First-principles data

| compound | space group | system | method | N(E) within ~0.2 eV of EF [states/eV per atom] |
|---|---|---|---|---|
| Sc2RuPd intermetallic | #123 | with the lattice vectors of Sc2RuNi | WC | 0.313 |